Calculated properties

- amorphous oxide of In and Zn in the atomic ratio 2:1, In atom (with a share of the trapped electrons; neighbours O at 2.08, 2.41, 2.41 and 2.45 Å; nearest metal In at 3.04 Å; 1.54 Å from the defect) at an O vacancy with one H 2.7 Å away (charge -1; as H on metal; the missing O was bonded to 3 In and 1 Zn; the metals nearest to the vacant site are In at 1.5 Å, In at 2.1 Å, Zn at 2.2 Å, In at 2.4 Å and In at 3.7 Å): HSE06 ΔSCF on r²SCAN geometries (remark: not checked against measurements; a learned potential made the glass; it may ionize in a larger cell; metals trap two of the electrons, and in HSE06 such forms are almost never as stable as charge +1; without the cell's charged background, about 0.2 eV higher per unit of positive charge) core-electron binding energy shift ΔCEBE of In 3d from the In mean in the defect-free film -0.48 eV
- regular Si-Si bond with added OH near the interface of Si4O5N2 on Si(001), 1.0 Å into the Si from interface 1: DFT (r2SCAN) (remark: one site in one model; a lower structure may be missing; not checked against measurements) binding energy relative to the gas-phase OH radical (positive when bound), Fermi energy at the VBM of Si 4.30 eV, Eb (>0 bound, free OH radical reference) at midgap EF of Si 3.92 eV
- Si0.5Ge0.5(100)-(2×1), with one H on each dimer atom, etch step (*Ge)2(*SiH)Ge• + CH2F2(g) → (*Ge)2(*SiH)GeF + CH2F(g) (the dangling bond taking F from CH2F2), 1.22 nm² cell: HSE06-D3(BJ)//r²SCAN+rVV10 with a ωB97M-V cluster correction (remark: r2SCAN+rVV10 missed its lab check on barriers; one random arrangement of the alloy; semilocal DFT tends to lower or remove radicals' barriers) Ea (from the adsorbed state) 1.65 eV, relative TS energy (separated reactants = 0) 1.46 eV, activation energy of the reverse reaction starting from the adsorbed products 1.27 eV, effective barrier (largest energy rise from an earlier to a later state along the pathway, including desorption) 1.65 eV
- amorphous In-Ga-Zn-O (In:Ga:Zn = 1:3:6), Zn atom (bonded to 4 O; 2.85 Å from the defect) at interstitial H (charge +1; as a hydroxyl; nearest metals Zn at 2.3 Å, Zn at 2.4 Å, Zn at 2.5 Å, Ga at 2.8 Å and Zn at 2.8 Å): DFT (r2SCAN) (remark: not checked against measurements; a learned potential made the glass; without the cell's charged background, about 0.2 eV higher per unit of positive charge; with the core hole its sign may differ) initial-state Zn 1s core-level binding energy shift relative to the Zn average in the defect-free film 0.25 eV, initial-state zinc 1s core-electron binding energy minus that of the same atom without the defect 0.26 eV
- Si–Si bond-breaking reaction of F⁻ with Si(OH)₃-Si(GeH₃)₃, a cluster model for SiGe, in water, 3 further explicit waters, etchant at 1 mol/L, associative path: PBE0-D3(BJ)/SMD//B3LYP-D4 (remark: this method missed its lab check) Gibbs free energy of association of the separated reactants into the reactant complex at 25 °C 11.0 kJ mol⁻¹, Gibbs free energy of the first transition state (Si-F bond formation) relative to the separated reactants at 25 °C 46.5 kJ mol⁻¹, Gibbs energy change from the separated reactants to the first intermediate (adduct) at 25 °C 28.5 kJ mol⁻¹, Gibbs free energy of TS2 (Si–Si bond cleavage) relative to the separated reactants at 25 °C 36.4 kJ mol⁻¹, relative Gibbs energy ΔG of INT2 (bond cleaved, incoming group bound to the central atom, 25 °C, separated reactants as zero) -1.0 kJ mol⁻¹, G_rel of the 3rd TS (H transfer, T = 25 °C, zero at separated reactants) 12.0 kJ mol⁻¹
- gaseous GeH(SiH3), name: hydrido(silyl)germanium: binary-encounter-Bethe (BEB) theory on G0W0 levels//ωB97X-D3(BJ) (remark: not checked against measurements) electron-impact total ionization cross section (TICS) at 70 eV 9.46 Å², electron-impact total ionization cross section (TICS) at 100 eV 8.55 Å², electron-impact total ionization cross section (TICS) at 200 eV 6.10 Å², electron-impact total ionization cross section (TICS) at 500 eV 3.30 Å², electron-impact total ionization cross section (TICS) at 1000 eV 1.93 Å²
- SnO₂ (amorphous), one Kr atom, at one cell's bottleneck, in a ring of 6 Sn and 6 O atoms, centred 1.59 Å from the nearest atom of the undisturbed glass, closest contact Kr to O 2.48 Å: r²SCAN+rVV10 (remark: not checked against measurements; a learned potential made the glass; bonds of the glass change; a lower path may be missing) gas permeation barrier, taken as the maximum insertion energy along the easiest path through the glass with respect to the free gas 6.27 eV, bottleneck energy of the easiest diffusion path through the glass, relative to the most stable site 3.94 eV, permeation-barrier zero-point correction ΔE_ZPE 0.02 eV
- Ir_i in a-Si:H ([H] = 10 at.%), charge +1, mean over cells' lowest sites: DFT (r2SCAN) (remark: a learned potential made the glass) total magnetic moment 0.0 μ_B
- baddeleyite-type hafnium(IV) oxide, defect pair of a Cu interstitial and a N atom occupying an O lattice site, charge -1, spin 1/2, on the O site with 4 Hf at a mean 2.20 Å, about C1 symmetry, nucleus: N with 1 Cu at 2.11 Å and 4 Hf at 2.14 to 2.22 Å, part of the defect, 2.11 Å from the atom with the most spin: r²SCAN on HSE06 geometries (remark: this charge is never the stable one; in a test radical the isotropic part was over 25% off the all-electron value) ¹⁴N Fermi contact hyperfine constant 1.01 MHz, dipolar hyperfine coupling T of ¹⁴N (A∥ = A_iso + 2T) 0.60 MHz
- formation of CoH(SiH₃)₂(PF₃)₃ from CoH(PF₃)₃ and Si₂H₆ by gas-phase oxidative addition: ωB97X-D3(BJ) Hirshfeld charge of the cobalt atom in the product -0.29 e
- barium and molybdenum co-doped tetragonal-phase ZrO₂ (P42/nmc), at 3.12% and 3.12% of cation sites, respectively, stress-free, one quasi-random Zr30BaMoO64 cell: r²SCAN+rVV10 average volume per cation 34.27 Å^3
- bare Cu2O(111), Ru atom (bonded to 10 C) of intact adsorbed Ru(EtCp)2, coverage 0.81 per nm²: r²SCAN on r²SCAN+rVV10 geometries (remark: another termination may be more stable; the surface is metastable, as it has a lower form; less sure, as electrons probably drifted into a level that the hole pulls down) atoms-in-molecules (AIM) charge on Ru with the core vacancy present and its charge counted 0.36 e, Bader electrons gained by the adsorbate upon core-hole creation (overestimates the charge transfer) 0.24
- thermal ALD of HfSi on Si-terminated HfSi(210) (axes b < c < a) from Hf(N(CH3)2)3Cp, then SiH3CH3, doses: 10 Pa for 2 s then 100 Pa for 10 s, with 5 s purges: a mean-field microkinetic model on optB88-vdW//rev-vdW-DF2 (worse than guessing on published processes) (remark: this model missed its lab check; the model has no sink for the precursor's carbon, so any that stays limits growth; no growth of HfSi, with solid SiC favoured; that may be false, as this functional puts deposition too far uphill) net growth per cycle of hafnium at a deposition temperature of 100 °C 0.00 atoms/nm², net growth per cycle of silicon at a deposition temperature of 100 °C 0.00 atoms/nm², net growth per cycle of hafnium at a deposition temperature of 200 °C 0.00 atoms/nm², net growth per cycle of silicon at a deposition temperature of 200 °C 0.00 atoms/nm², net growth per cycle of hafnium at a deposition temperature of 300 °C 0.00 atoms/nm², net growth per cycle of silicon at a deposition temperature of 300 °C 0.00 atoms/nm²
- short-circuited Mo(110)/wurtzite Al₀.₆₇Sc₀.₃₃N(0001)/Mo(110) capacitor, 8 cation planes thick, ordered alloy with zigzag chains of the rarer cation, at +1% biaxial strain, bcc Mo strained to fit the film, abrupt single-domain model: PBEsol on r²SCAN+rVV10 geometries (remark: the same calculation in HSE06 missed its lab check) Φn (P pointing away from the interface) 0.71 eV, electron injection barrier at the electrode to which the polarization points 1.00 eV, hole injection barrier at the electrode from which the polarization points away 1.93 eV, φBp at the interface where P points from the film into the electrode 1.64 eV
- HCl-loaded (8.1 per nm²) GaN(101̄0) with one NH₂ bound to each top Ga and one H bound to each top N, 0.99 nm² cell: r²SCAN+rVV10 (remark: from a provisional projection) ⟨ICOHP⟩ of H–N bonds, added H bound to 1 N -8.48 eV, mean ICOBI per H–N bond, added H with 1 N neighbours 0.80
- gas-phase ligand substitution of PtF₆ with SiH₃N(CH₃)₂, giving Pt(N(CH₃)₂)F₅ and releasing SiH₃F: PBE0-D3(BJ)//ωB97X-D3(BJ) (remark: not checked against measurements; one step's saddle wasn't found in DFT; strong spin-orbit coupling is left out) enthalpy of the transition state at 298 K relative to the separated reactants for step 2 of 2 on the triplet pathway -193.0 kJ mol⁻¹
- polar orthorhombic (Pca21) ZrO₂ with N on 1.56% of the anion sites and H on 1.56% of the anion sites, stress-free, Zr32O62NH cell, uniform polarization reversal with oxygen crossing the cation planes, through Pbcm: DFT (r2SCAN) (remark: not checked against measurements) ferroelectric switching barrier 140.3 meV per formula unit, total energy change on polarization reversal with the dopant configuration frozen 4.4 meV per formula unit, spontaneous polarization Ps (half the switched charge along c) 67.4 μC/cm²
- β-Si₃N₄(0001) with NH₂ at 6.0 × 10¹⁴ cm⁻² and NH at 6.0 × 10¹⁴ cm⁻², reaction N-H* + N-Si(NH2)3* → (N)2Si(NH2)2* + NH3 (condensation; following N-H* + SiCl4 → N-SiCl3* + HCl and then N-SiCl3* + NH3 → N-SiCl2(NH2)* + HCl and then N-SiCl2(NH2)* + NH3 → N-SiCl(NH2)2* + HCl and then N-SiCl(NH2)2* + NH3 → N-Si(NH2)3* + HCl; the grafted Si is bonded to one NH of the surface), 1.50 nm² cell: r²SCAN+rVV10 ZPE correction to the forward activation energy 0.00 eV, zero-point energy correction to ΔE, products separated -0.07 eV
- gas-phase formation of MoO(PH₂)Cl₃ and HCl from MoOCl₄ and PH₃ by protonolysis: transition-state theory with Eckart tunneling on ωB97M-V//ωB97X-D3(BJ) (remark: this method missed its lab check on rates) log10 of the per-collision reaction probability at 100 °C in the high-pressure limit -12.8, log10 of the per-collision reaction probability at 200 °C in the high-pressure limit -11.0, log10 of the per-collision reaction probability at 300 °C in the high-pressure limit -9.9, log10 of the per-collision reaction probability at 400 °C in the high-pressure limit -9.0
- amorphous In-Ga-Zn oxide (In:Ga:Zn = 2:3:1), O atom (bonded to 3 In; 2.75 Å from the defect) at interstitial H (charge -1; as H on metal; nearest metals Zn at 1.7 Å, Zn at 2.0 Å, In at 2.4 Å, In at 2.8 Å and Ga at 3.6 Å): DFT (r2SCAN) (remark: not checked against measurements; a learned potential made the glass; usually not the lowest form at this charge; includes a lasting rearrangement of the glass; without the cell's charged background, about 0.2 eV higher per unit of positive charge; with the core hole its sign may differ) initial-state O 1s core-level binding energy shift relative to the O average in the defect-free film -0.51 eV, initial-state oxygen 1s core-electron binding energy minus that of the same atom without the defect 0.11 eV
- germanium (111), monolayer hydrogen-terminated (one H per top Ge atom), after 0.8 H per nm² are replaced by chlorine, reaction H(surface) + HCl(g) → Cl(surface) + H2(g), 1.25 nm² cell: rev-vdW-DF2//r²SCAN+rVV10 (remark: r2SCAN+rVV10 missed its lab check on metals) mean differential reaction energy over the range from zero to this coverage -0.78 eV
- TiSi₂O₆ (amorphous), one triplet O2 molecule, at one cell's bottleneck, in a ring of 2 Ti, 4 Si and 6 O atoms, centred 1.97 Å from the nearest atom of the undisturbed glass, closest contact O to O 2.52 Å: transition-state theory on r²SCAN+rVV10 (remark: not checked against measurements; a learned potential made the glass; the search can miss sites where the gas takes an electron or reacts; uncertain by an order of magnitude or more; a real film may be far more permeable) common logarithm of that cell's permeation coefficient in mol/(m s Pa) for a dilute gas at 25 °C -27.8, common logarithm of that cell's permeation coefficient in mol/(m s Pa) for a dilute gas at 200 °C -23.2, common logarithm of that cell's permeation coefficient in mol/(m s Pa) for a dilute gas at 400 °C -20.8, common logarithm of that cell's permeation coefficient in mol/(m s Pa) for a dilute gas at 900 °C -18.3
- initially bare Ru(0001), after adsorbing 1.3 I per nm², reaction HI(g) → I(surface) + 1/2 H2(g), 0.76 nm² cell: RPBE//r²SCAN+rVV10 (remark: r2SCAN+rVV10 missed its lab check) mean differential reaction energy over the range from zero to this coverage -1.83 eV
- cobalt metal [Fm3̄m], (301)-oriented surface, unreconstructed, vicinal to (100): DFT (PBEsol) (remark: not checked against measurements) surface formation energy 3.13 J m⁻²; vs experiment: Co (Fm-3m): mean surface energy = 1.95 J/m² (solid-vapour, near melting point)